Computed values

Compound, Space group, Functional, Result
LiOH·H2O, C2/m, diffusion Monte Carlo on cohesion (with LDA's fixed nodes), cohesive energy by diffusion Monte Carlo 3.74 eV per atom
Ti21W28C34, R3, r2SCAN, formation energy -0.56 eV/atom
Pb4OSe3, Pm-3m, r2SCAN+rVV10, magnetic moment 0.00 μB/atom
CuAs2, P2_1/c, r2SCAN, magnetic moment 0.00 μB/atom
Ni3Ga2As, Pnma, r2SCAN, shear modulus 56 GPa
Ni3VO5, P2/m, r2SCAN+U, magnetic moment 0.06 μB/atom
ZrSnSe3, Pnma, G₀W₀@r2SCAN (with r2SCAN's spin-orbit coupling added), calculated least direct gap by G0W0 with spin-orbit coupling 1.56 eV; calculated excess of the least direct gap over the band gap by G0W0 with spin-orbit coupling 0.00 eV
TiTa2Fe2GeC3, P4/mmm, r2SCAN, density 10.17 g/cm³; cohesive energy 6.81 eV/atom; states at Fermi level 0.356 per eV per atom
PtWSe4, Cm, r2SCAN+rVV10, magnetic moment 0.00 μB/atom
CdFe2S4, P-3m1, r2SCAN, formation energy -0.52 eV/atom
LaMnFeCrN4, P2_1/c, r2SCAN, magnetic moment 0.00 μB/atom
Cu2Mg2O3, Pm, r2SCAN, volume 10.1 Å³/atom
C5H4(110) slab, P1, r2SCAN+rVV10, surface energy 0.14 J/m2
Cu2CdO2, P-4c2, r2SCAN+rVV10, volume 14.0 Å³/atom
RuSi2O7, P2_1/c, r2SCAN+rVV10, density 3.23 g/cm³; energy above competing phases 61 meV/atom; cohesive energy 5.78 eV/atom
Sn3NbTe5, P312, r2SCAN+rVV10, magnetic moment 0.00 μB/atom